First-principles data

At the DFT-r2SCAN level, a neutral Al vacancy (site 1 of 2) in LaYAl6 (space group P-6m2) (48-atom cell, from the pure elements) shows a formation enthalpy of 1.7 eV.